Task: estimate the DFT (PBEsol) result for hexagonal BaNiIn (P-6m2).
Answer: formation energy from the elements -0.1 eV per atom

Task: estimate the SevenNet-l3i5+D3(BJ) (machine-learned potential) result for rhombohedral ZnHgSn2O6 (R3) (using the ZnHgPb2O6 cell parameters) (remark: without LO-TO splitting).
Answer: maximum zone-center phonon frequency (no LO-TO splitting) 563 cm^-1

Q: What does DFT (PBEsol) give for rhombohedral CsScS2 (R-3m)?
A: The electron effective mass m* is 0.50 m_0.

Q: What does DFT (r2SCAN) give for orthorhombic LiY2O3H (Immm) (remark: without LO-TO splitting)?
A: The maximum zone-center phonon frequency (no LO-TO splitting) is 1643 cm^-1.

Task: estimate the hybrid DFT (HSE06) result for orthorhombic Rb2Pt3Se4 (Fmmm).
Answer: unit-cell edge length a 6.633 angstrom, b-axis length 11.32 angstrom, cell parameter along the c axis 13.68 angstrom, density 6.930 g cm⁻³ and average nearest-neighbour interatomic distance 2.757 angstrom

Task: estimate the DFT (PBEsol) result for triclinic NaAlSnTeSe3 (P1).
Answer: mean high-frequency relative permittivity 6.422 and static refractive index n(0) averaged over directions 2.534

Task: estimate the DFT (r2SCAN) result for TiMo2Si2C5 (R3m) (-1% biaxial strain in the (0001) plane).
Answer: unit-cell edge length a 3.137 angstrom, cell parameter along the c axis 40.97 angstrom, density 5.079 g cm⁻³, average nearest-neighbour interatomic distance 1.933 angstrom, distance from titanium to the closest atom in its first coordination shell 1.968 angstrom and largest Ti–ligand distance in the first coordination shell 2.117 angstrom

Q: What does DFT (r2SCAN) give for trigonal Si5C (P3m1) (+1.6% (0001) biaxial strain) (remark: without LO-TO splitting)?
A: The maximum zone-center phonon frequency (no LO-TO splitting) is 735 cm^-1.